Within PBEsol, NiIn2O4 (Imma, no. 74) (with the lattice vectors of NiGa2O4) is found to have a reflectance at 589 nm of 17.19 %, a refractive index n (λ = 589 nm) of 2.277, a k at 589 nm of 0.509, a refractive index n (λ = 193 nm) of 2.006 and a k at 193 nm of 1.034.
CaMgIn2Al (I-4m2, no. 119) was studied in MACE-MPA-0 (machine-learned potential), where its formation energy equals -0.2 eV atom⁻¹.
Within HISS, CsIrS2 (P6_3/mmc, no. 194) is found to have a calculated Eg (direct) of 2.951 eV, a directionally averaged hole effective mass (harmonic mean) of 0.785 m0, a Hill shear modulus of 47.57 GPa, a Young's modulus E in the Hill approximation of 119.5 GPa, a C11 of 183.4 GPa and a C12 of 60.27 GPa.
Zr2TiCrN4 (Imma, no. 74) was studied in PBEsol+DMFT, where its calculated electronic band gap equals 0.0 eV.
Zr2Ge (P4/nmm) was studied in PBEsol, where its DOS within ~0.2 eV of EF equals 0.607 states/eV per atom, its Hill shear modulus equals 62.27 GPa, its Young's modulus E in the Hill approximation equals 160.3 GPa, its C11 equals 168.1 GPa, its C12 equals 120.0 GPa and its C13 equals 70.40 GPa.
CuAgPtNiAl4 (Pmmm, no. 47) was studied in HSE12s, where its V/N equals 14 Å³ per atom.
Within HSE06+D3(BJ), C5H4N2O2 (P2_1/m, no. 11) (external pressure of 4 GPa) (remark: without LO-TO splitting) is found to have a top zone-centre optical mode of 3352 cm^-1.
Mg4MnSe4Te (I-4, no. 82) was studied in HSE06, where its formation energy equals -1.3 eV atom⁻¹.
CN (Pnnm) (at 8 GPa) was studied in HSE06 (remark: doubtful: the k-points may have missed a band edge, or a crossing of bands), where its calculated electronic band gap equals 5.5 eV.
Zr6GeBi2 (P-62m, no. 189) (P-62m ordered phase, 42% dissimilar pairs) was studied in r2SCAN, where its V/N equals 23 Å³ per atom.
Mg3Cd3S4Se2 (P3m1, no. 156) was studied in r2SCAN0, where its calculated electronic band gap equals 3.4 eV.
Ti3Nb3C4 (P3m1) was studied in PBEsol, where its D_calc equals 6.177 g/cm^3, its ⟨dNN⟩ equals 2.114 angstrom, its cell length a equals 3.097 angstrom, its unit-cell edge length c equals 15.22 angstrom and its mean distance between the Nb site and its first-shell neighbors equals 2.216 angstrom.
C12H4P2Se2 (P-1) was studied in r2SCAN+D3(BJ), where its D_calc equals 2.119 g/cm^3, its ⟨dNN⟩ equals 1.331 angstrom, its cell length a equals 3.936 angstrom, its lattice constant b equals 8.469 angstrom, its unit-cell edge length c equals 17.45 angstrom and its mean distance between the P site and its first-shell neighbors equals 1.555 angstrom.
Within DD-RSH-CAM, chalcopyrite AgAlSe2 (I-42d) (+1% biaxial strain in the (001) plane) is found to have a calculated electronic band gap of 2.7 eV. Experimentally, unstrained AgAlSe2 (chalcopyrite, I-42d) has a band gap of 2.55 eV.
Fe5PtPd3Ni (P4mm, no. 99) (-1.5% (100) biaxial strain) was studied in PBEsol, where its unit-cell edge length c equals 17.98 angstrom, its D_calc equals 11.31 g/cm^3, its ⟨dNN⟩ equals 2.562 angstrom, its minimum first-shell coordination distance d_min of Pd equals 2.605 angstrom, its longest Pd–X distance (X = first-shell neighbor) equals 2.672 angstrom and its perpendicular strain ε⊥ along the (100) normal equals 1.007 %.
Within HSE06+D3, Kr (P6_3/mmc, no. 194) (-1% strain applied along the [1-100] axis) (remark: without LO-TO splitting) is found to have a top zone-centre optical mode of 39 cm^-1.
Within r2SCAN, Pb2MgS3 (I4/mmm, no. 139) (with the lattice vectors of Pb2CdS3) is found to have a ⟨dNN⟩ of 2.623 angstrom and a mean bond length between the Mg site and its 6 nearest neighbours of 2.797 angstrom.
infinite-layer LaNiO2 (external pressure of 15 GPa) was studied in HSEsol, where its V/N equals 12 Å³ per atom.
BaAg2PbSSe3 (Cm, no. 8) was studied in PBEsol, where its formation energy equals -0.6 eV atom⁻¹.
Si3TeO8 (C2, no. 5) was studied in r2SCAN, where its V/N equals 14 Å³ per atom.
Within PBEsol, Tl2ZnF4 (I4/mmm, no. 139) is found to have a formation energy of -2.0 eV atom⁻¹.
Within r2SCAN+rVV10, AuAlOSe (P4/nmm) is found to have a DOS within ~0.2 eV of EF of 0.142 states/eV per atom.
RhPt2Cu4Ni (I4/mmm, no. 139) (-1.5% (001) biaxial strain) was studied in WC, where its DOS within ~0.2 eV of EF equals 1.381 states/eV per atom.
CoAg2Cu (P4/mmm, no. 123) was studied in EAM (force field), where its frequency of the lowest Γ-point optical mode (negative values denote imaginary frequencies) equals 92.30 cm^-1.